Calculated properties

Within HSE06 on r2SCAN geometries, an In atom (bonded to 6 O; 3.29 Å from the defect) at an O vacancy with one H 3.5 Å away (charge -1; as H on metal; the missing O was bonded to 1 Ga and 3 Zn; the metals nearest to the vacant site are Zn at 1.5 Å, Ga at 1.7 Å, Zn at 2.0 Å, In at 3.3 Å and Ga at 3.5 Å) in a-InGaZnO (In:Ga:Zn = 3:2:1) (remark: such values missed their lab check, which had only other elements; a learned potential made the glass; metals trap two of the electrons, and in HSE06 such forms are almost never as stable as charge +1) is found to have a quadrupole coupling C_Q of ¹¹⁵In of 196 MHz.
An In atom (bonded to 4 O at 2.00 to 2.13 Å) in a-InGaZnO (In:Ga:Zn = 5:1:3) (no defects, quench #5) was studied in r2SCAN (remark: such values missed their lab check, which had only other elements; a learned potential made the glass), where its quadrupole coupling C_Q of ¹¹⁵In equals 194 MHz and its field-gradient asymmetry η equals 0.43.
Within r2SCAN, an In atom (bonded to 5 O at 2.10 to 2.21 Å) in amorphous indium zinc oxide with an atomic In:Zn ratio of 1:5 (no defects, quench #4) (remark: such values missed their lab check, which had only other elements; a learned potential made the glass) is found to have a quadrupole coupling C_Q of ¹¹⁵In of 263 MHz and a field-gradient asymmetry η of 0.39.
An In atom (bonded to 5 O; 3.46 Å from the defect) at interstitial H (charge +1; as a hydroxyl; nearest metals In at 2.6 Å, Ga at 2.7 Å, In at 2.7 Å, In at 2.8 Å and In at 2.8 Å) in amorphous In-Ga-Zn oxide (In:Ga:Zn = 3:1:1) was studied in r2SCAN (remark: such values missed their lab check, which had only other elements; a learned potential made the glass), where its quadrupole coupling C_Q of ¹¹⁵In equals -174 MHz and its field-gradient asymmetry η equals 0.86.
Within HSE06 on r2SCAN geometries, an In atom (bonded to 5 O at 2.02 to 2.20 Å) in amorphous indium zinc oxide with an atomic In:Zn ratio of 1:1 (no defects, quench #6) (remark: such values missed their lab check, which had only other elements; a learned potential made the glass) is found to have a quadrupole coupling C_Q of ¹¹⁵In of 332 MHz.
Within r2SCAN, an In atom (bonded to 6 O; 2.18 Å from the defect) at an O vacancy (charge +2; the missing O was bonded to 4 In; nearest metals In at 2.2 Å, In at 2.2 Å, In at 2.4 Å, In at 2.4 Å and In at 3.0 Å) in amorphous indium zinc oxide with an atomic In:Zn ratio of 5:1 (remark: such values missed their lab check, which had only other elements; a learned potential made the glass) is found to have a quadrupole coupling C_Q of ¹¹⁵In of -156 MHz and a field-gradient asymmetry η of 0.33.
Within r2SCAN, an In atom (bonded to 6 O; 3.93 Å from the defect) at interstitial H (charge -1; as H on metal; nearest metals In at 1.8 Å, In at 2.1 Å, In at 2.4 Å, Zn at 3.0 Å and Zn at 3.1 Å) in amorphous indium zinc oxide with an atomic In:Zn ratio of 2:1 (remark: such values missed their lab check, which had only other elements; a learned potential made the glass; usually not the lowest form at this charge) is found to have a quadrupole coupling C_Q of ¹¹⁵In of 106 MHz and a field-gradient asymmetry η of 0.70.
Within r2SCAN, an In atom (bonded to 5 O and 1 H; to 5 O without the defect; 2.10 Å from the defect) at an O vacancy holding two H (charge 0; as two H on metals; the missing O was bonded to 4 In; nearest metals In at 2.1 Å, In at 2.2 Å, In at 2.5 Å, In at 2.5 Å and Ga at 3.6 Å) in a-InGaZnO (In:Ga:Zn = 3:1:2) (remark: such values missed their lab check, which had only other elements; a learned potential made the glass) is found to have a quadrupole coupling C_Q of ¹¹⁵In of 210 MHz and a field-gradient asymmetry η of 0.42.
Within LAK on r2SCAN geometries, an In atom (bonded to 5 O; 3.34 Å from the defect) at an O vacancy holding one H (charge -1; as H on metal; the missing O was bonded to 3 Ga; nearest metals Ga at 1.6 Å, Ga at 1.7 Å, Ga at 2.1 Å, Ga at 3.4 Å and Ga at 3.5 Å) in a-InGaZnO (In:Ga:Zn = 1:4:1) (remark: such values missed their lab check, which had only other elements; a learned potential made the glass; metals trap two of the electrons, and in HSE06 such forms are almost never as stable as charge +1) is found to have a quadrupole coupling C_Q of ¹¹⁵In of 291 MHz.
An In atom (with a share of the trapped electrons; neighbours O at 2.22, 2.27, 2.34 and 2.39 Å; H at 2.12 Å; nearest metal In at 2.84 Å; 1.73 Å from the defect) at an O vacancy holding one H (charge -1; as H on metal; the missing O was bonded to 2 In and 2 Zn; nearest metals In at 1.7 Å, Zn at 1.9 Å, In at 2.1 Å, Zn at 2.4 Å and Ga at 3.4 Å) in a-InGaZnO₄ cooled at a rate of 3 × 10¹² K/s was studied in LAK on r2SCAN geometries (remark: such values missed their lab check, which had only other elements; a learned potential made the glass; it may ionize in a larger cell; metals trap two of the electrons, and in HSE06 such forms are almost never as stable as charge +1; the sign means little, as η is near 1), where its quadrupole coupling C_Q of ¹¹⁵In equals -205 MHz and its field-gradient asymmetry η equals 0.83.
An In atom (bonded to 6 O; 3.56 Å from the defect) at an O vacancy (charge 0; the missing O was bonded to 2 In and 1 Ga; nearest metals In at 1.6 Å, Ga at 1.7 Å, In at 2.6 Å, In at 3.3 Å and In at 3.6 Å) in amorphous indium gallium oxide with an atomic In:Ga ratio of 2:1 was studied in LAK on r2SCAN geometries (remark: such values missed their lab check, which had only other elements; a learned potential made the glass), where its quadrupole coupling C_Q of ¹¹⁵In equals 53 MHz.
An In atom (with a share of the trapped electrons; neighbours O at 2.08, 2.16, 2.18 and 2.40 Å; nearest metal Ga at 2.95 Å; 1.98 Å from the defect) at an O vacancy (charge 0; the missing O was bonded to 2 In and 1 Ga; nearest metals Ga at 1.6 Å, In at 2.0 Å, In at 2.3 Å, In at 3.6 Å and In at 3.7 Å) in amorphous indium gallium oxide with an atomic In:Ga ratio of 1:1 was studied in r2SCAN (remark: such values missed their lab check, which had only other elements; a learned potential made the glass), where its quadrupole coupling C_Q of ¹¹⁵In equals -211 MHz and its field-gradient asymmetry η equals 0.86.
Within r2SCAN, an In atom (bonded to 6 O at 2.07 to 2.48 Å) (the lower in coupling of 2 such) in amorphous In-Ga-Zn oxide (In:Ga:Zn = 10:1:1) (defect-free, quenched sample 6) (remark: such values missed their lab check, which had only other elements; a learned potential made the glass) is found to have a quadrupole coupling C_Q of ¹¹⁵In of 167 MHz and a field-gradient asymmetry η of 0.32.
Within LAK on r2SCAN geometries, an In atom (bonded to 6 O; 3.43 Å from the defect) at interstitial H (charge -1; as H on metal; nearest metals In at 1.8 Å, In at 3.1 Å, In at 3.4 Å, In at 3.5 Å and In at 3.5 Å) in a-InGaZnO (In:Ga:Zn = 4:1:1) (remark: such values missed their lab check, which had only other elements; a learned potential made the glass; usually not the lowest form at this charge) is found to have a quadrupole coupling C_Q of ¹¹⁵In of 191 MHz.
Within LAK on r2SCAN geometries, an In atom (bonded to 6 O; 3.02 Å from the defect) at interstitial H (charge -1; as H on metal; nearest metals Ga at 1.7 Å, In at 1.8 Å, Zn at 3.0 Å, In at 3.0 Å and Zn at 3.1 Å) in amorphous In-Ga-Zn oxide (In:Ga:Zn = 2:1:2) (remark: such values missed their lab check, which had only other elements; a learned potential made the glass; usually not the lowest form at this charge; includes a lasting rearrangement of the glass) is found to have a quadrupole coupling C_Q of ¹¹⁵In of -197 MHz.
An In atom (bonded to 5 O; 2.62 Å from the defect) at interstitial H (charge +1; as a hydroxyl; nearest metals Zn at 2.4 Å, Zn at 2.4 Å, Zn at 2.6 Å, Zn at 2.6 Å and In at 2.6 Å) in amorphous In-Zn oxide (In:Zn = 1:3) was studied in LAK on r2SCAN geometries (remark: such values missed their lab check, which had only other elements; a learned potential made the glass), where its quadrupole coupling C_Q of ¹¹⁵In equals 200 MHz.